First-principles data

Ti3V3Al2C4 in P-3m1
functional: DFT (PBE)
remark: doubtful: it includes the strain energy of another functional's geometry
formation energy: -0.72 eV per atom

ordered AlAs0.75Sb0.25 in #25
functional: DFT-LDA
formation energy: -0.40 eV per atom

magnesium selenate in #63
functional: DFT (PBEsol)
formation energy: -1.51 eV per atom
measured: MgSeO4 (phase not stated): formation enthalpy = -968.51 kJ/mol (298 K)

Cs4P2S5 in #8
functional: DFT-LDA
remark: doubtful: it includes the strain energy of another functional's geometry
formation energy: -0.97 eV per atom